First-principles data

Within DFT-LDA, a neutral Se-on-Sb antisite in tetradymite-type Sb2SeTe2 [R-3m] (under +2% of biaxial strain in the (0001) plane, 35-atom cell, from the pure elements) (remark: doubtful: it includes the strain energy of another functional's geometry) is found to have a formation energy of 1.2 eV.